At the DFT (r2SCAN) level, the CrV (310) surface (Pm-3m) shows a surface formation energy of 2.6 J/m².

According to DFT (r2SCAN), BaSr4O5 (R-3m) has an enthalpy of formation of -2.9 eV atom⁻¹.

At the DFT (r2SCAN) level, Hf4CO (P21/c) shows a magnetic moment per atom of 0.0 μB/atom.

According to r2SCAN+rVV10, BaEuN2 (C2/m) has an enthalpy of formation of -0.9 eV atom⁻¹.

At the r2SCAN+U level, BaO3V (P1) shows a magnetic moment per atom of 0.0 μB/atom.

At the hybrid DFT (HSE06) level, AgAlTeS (Cc) shows a V/N of 26 Å³ per atom.

At the DFT (r2SCAN) level, O8Ti5 (P1) shows a K_0 of 213 GPa.

According to DFT (r2SCAN), the Ag2Al2Se3Te (001) surface (C2) has a surface formation energy of 0.3 J/m².

According to r2SCAN+rVV10, As16In8Mg4NiSn3 (I-4m2) has a K_0 of 58 GPa.

According to the study of a defect (r2SCAN+rVV10, against HSE06's band edges), F in an interstitial position in realgar (As4S4) (P2_1/c) has a ΔE_f of the defect at midgap under optimal growth conditions for its formation of 1.03 eV and a midgap interstitial formation energy E_form relative to the elemental phase of -1.99 eV.

At the r2SCANh level, As27Ga26Re (F-43m) shows a density of 5.48 g/cm3 and a signed distance to the hull of all other phases (positive above) of 45 meV atom⁻¹.

At the DFT (r2SCAN) level, Al4Gd5Mg (P4/mmm) shows a V/N of 25 Å³ per atom.